Calculated properties

At the r²SCAN level, A15-type V3Ge shows a reflectance (450 nm) of 59 %, a reflectance (550 nm) of 59 %, a reflectance (633 nm) of 60 % and a reflectance (650 nm) of 60 %.
At the r²SCAN level, GeTaS2 (P63/mmc, hexagonal) shows a reflectance (450 nm) of 35 %, a reflectance (550 nm) of 43 %, a reflectance (633 nm) of 43 % and a reflectance (650 nm) of 41 %.
At the r²SCAN+rVV10 level, B2 lead telluride shows an absorption of a small sphere in water (400 to 700 nm) of 9.1 μm²/μm³ and an absorption of a small sphere in water (700 to 1350 nm) of 4.3 μm²/μm³.
According to r²SCAN+rVV10 shifted to the HSE06 gap, RbLaHgS3 (Cmcm, orthorhombic) has an onset of direct absorption at 1 per μm of 2.87 eV, a calculated onset above band gap of 0.08 eV, an onset of direct absorption at 10 per μm of 3.70 eV, a direct absorption at 589 nm of 0.00 per μm and an efficiency of an ideal solar cell 0.5 μm thick by direct absorption of 6.1 %.